First-principles data

1. near-interface Ge2O≡Ge• center with added F in HfO2/Ge(001), 0.3 Å from the bottom HfO2/Ge(001) interface (interface 2), on the Ge side: HISS (remark: one site in one model; the site was built around H, so may be tight; a lower structure may be missing; not checked against measurements) binding energy of F relative to a free F atom (positive if bound), charge state 0 before and after binding 4.48 eV, E_b vs. free F atom (E_F = E_V of Ge, positive if bound) 4.48 eV, energy required to remove F as a free atom with E_F at the center of the Ge bandgap 4.29 eV, F binding energy with respect to the isolated atom, Fermi energy at the conduction-band edge of Ge (positive if binding is favourable) 3.82 eV